Simulation summary

H2Cd2O2BrCl (space group P3m1), 1 + 1 superlattice
functional: DFT (PBEsol)
incompressibility: 41 GPa

cubic yttrium aluminum gallium carbide Y6AlGaC2 (space group Fm-3m, No. 225), (1+1) SL
functional: SevenNet-l3i5 (machine-learned potential)
incompressibility: 81 GPa

orthorhombic Co6NiPd intermetallic (space group Pmn2_1, No. 31), (2+2) SL
functional: EAM (force field)
incompressibility: 179 GPa

Ta2WCo (space group Fm-3m)
functional: EAM (force field)
incompressibility: 168 GPa

monoclinic magnesium zinc tin oxide MgZnSn2O6 (space group Pm, No. 6), (1+1) SL
functional: SevenNet-0+D3(BJ) (machine-learned potential)
incompressibility: 156 GPa

orthorhombic palladium platinum silicide PdPtSi2 (space group Pmn2_1, No. 31), (2+2) SL
functional: PET-MAD-S 1.6 (machine-learned potential)
incompressibility: 156 GPa

MgFeS2O8 (space group C2/m), 1 + 1 superlattice
functional: MACE-MPA-0 (machine-learned potential)
incompressibility: 64 GPa

MoWO6 (space group P21/m), 2 + 2 superlattice
functional: PET-OMAD-S (machine-learned potential)
incompressibility: 142 GPa